Computed values

Rh6IrZn in C2/m
functional: r2SCAN
lightness (L*): 91
a* value: 1
CIELAB b* (+ yellow, − blue): 3
C* (CIELAB color): 3

scandium nitride (Sc2N) in R-3m
functional: r2SCAN
lightness (L*): 63
a* value: 5
CIELAB b* (+ yellow, − blue): 5
C* (CIELAB color): 7

Ba3Pt2As4 in C2/m
functional: r2SCAN+rVV10
lightness (L*): 70
a* value: 3
CIELAB b* (+ yellow, − blue): 2
C* (CIELAB color): 3

La2Ni3Ga6 intermetallic in P-62m
functional: r2SCAN
lightness (L*): 73
a* value: 6
CIELAB b* (+ yellow, − blue): -3
C* (CIELAB color): 7

lanthanum tantalum platinum silicide (La2TaPt3Si4) in P-4m2
functional: r2SCAN
lightness (L*): 75
a* value: 2
CIELAB b* (+ yellow, − blue): 0.00
C* (CIELAB color): 2

Ta3Ga intermetallic in Cmcm
functional: r2SCAN
lightness (L*): 79
a* value: 1
CIELAB b* (+ yellow, − blue): 5
C* (CIELAB color): 5

HfMnRuPt intermetallic in F-43m
functional: r2SCAN
lightness (L*): 75
a* value: -1
CIELAB b* (+ yellow, − blue): 2
C* (CIELAB color): 2

scandium hafnium antimonide (ScHf2Sb) in Cmcm
functional: r2SCAN
lightness (L*): 72
a* value: 5
CIELAB b* (+ yellow, − blue): -1
C* (CIELAB color): 5

CaLa2SiN in P4/mmm
functional: r2SCAN
lightness (L*): 68
a* value: 1
CIELAB b* (+ yellow, − blue): -5
C* (CIELAB color): 5

PdAg2Zn5 intermetallic in I4/mmm
functional: r2SCAN
lightness (L*): 85
a* value: 1
CIELAB b* (+ yellow, − blue): 5
C* (CIELAB color): 5

calcium iridium boride (CaIr2B2) in Fddd
functional: r2SCAN
lightness (L*): 71
a* value: -1
CIELAB b* (+ yellow, − blue): -2
C* (CIELAB color): 2

Hf2SbAs in P6_3/mmc
functional: r2SCAN
lightness (L*): 73
a* value: 0.00
CIELAB b* (+ yellow, − blue): 0.00
C* (CIELAB color): 0.00

manganese nitride (Mn2N) in C2/m
functional: r2SCAN
lightness (L*): 74
a* value: 0.00
CIELAB b* (+ yellow, − blue): 4
C* (CIELAB color): 4

SrCa2Pd in Cmcm
functional: r2SCAN
lightness (L*): 84
a* value: -2
CIELAB b* (+ yellow, − blue): 16
C* (CIELAB color): 16

lanthanum indium carbide (La3InC) in Pm-3m
functional: r2SCAN
lightness (L*): 76
a* value: 3
CIELAB b* (+ yellow, − blue): 5
C* (CIELAB color): 6

Nb4Ru5Ir4 in I4/m
functional: r2SCAN
lightness (L*): 83
a* value: 1
CIELAB b* (+ yellow, − blue): 0.00
C* (CIELAB color): 1

Nb5In2 intermetallic in C2/m
functional: r2SCAN
lightness (L*): 79
a* value: 1
CIELAB b* (+ yellow, − blue): 3
C* (CIELAB color): 3

In5Sn4Bi intermetallic in P4/mmm
functional: r2SCAN
lightness (L*): 94
a* value: -1
CIELAB b* (+ yellow, − blue): -1
C* (CIELAB color): 1

BaInSn4 in Immm
functional: r2SCAN
lightness (L*): 86
a* value: 1
CIELAB b* (+ yellow, − blue): 0.00
C* (CIELAB color): 1

scandium tungsten carbide (Sc2W2C3) in C2/m
functional: r2SCAN
lightness (L*): 73
a* value: 0.00
CIELAB b* (+ yellow, − blue): 6
C* (CIELAB color): 6

LaAuZn2Ga intermetallic in Imm2
functional: r2SCAN
lightness (L*): 80
a* value: -1
CIELAB b* (+ yellow, − blue): 7
C* (CIELAB color): 7

HfCd2In intermetallic in P4/mmm
functional: r2SCAN
lightness (L*): 79
a* value: 0.00
CIELAB b* (+ yellow, − blue): 1
C* (CIELAB color): 1

YScIr2 intermetallic in Fm-3m
functional: r2SCAN
lightness (L*): 78
a* value: 3
CIELAB b* (+ yellow, − blue): 30
C* (CIELAB color): 30

Ba2Au5In3 intermetallic in P-4m2
functional: r2SCAN
lightness (L*): 82
a* value: 3
CIELAB b* (+ yellow, − blue): 6
C* (CIELAB color): 6

Rh2ZrIn intermetallic in I4/mmm
functional: r2SCAN
lightness (L*): 74
a* value: 1
CIELAB b* (+ yellow, − blue): 0.00
C* (CIELAB color): 1

Sr2Ni4GeP3 in P-4m2
functional: r2SCAN
lightness (L*): 73
a* value: 2
CIELAB b* (+ yellow, − blue): 17
C* (CIELAB color): 17

CaIn6Bi2 intermetallic in C2/m
functional: r2SCAN+rVV10
lightness (L*): 89
a* value: -1
CIELAB b* (+ yellow, − blue): 1
C* (CIELAB color): 1

LaCuAgZn3 intermetallic in P-6m2
functional: r2SCAN
lightness (L*): 82
a* value: -5
CIELAB b* (+ yellow, − blue): 2
C* (CIELAB color): 5

Sc6RuCu5 intermetallic in Cmmm
functional: r2SCAN
lightness (L*): 71
a* value: 0.00
CIELAB b* (+ yellow, − blue): 3
C* (CIELAB color): 3

Ta6NbRu2 intermetallic in C2/m
functional: r2SCAN
lightness (L*): 82
a* value: -1
CIELAB b* (+ yellow, − blue): 2
C* (CIELAB color): 2

BaMg3Sn2 intermetallic in C2/m
functional: r2SCAN
lightness (L*): 79
a* value: 1
CIELAB b* (+ yellow, − blue): -1
C* (CIELAB color): 1

Pd6Al intermetallic in R-3m
functional: r2SCAN
lightness (L*): 83
a* value: 0.00
CIELAB b* (+ yellow, − blue): 5
C* (CIELAB color): 5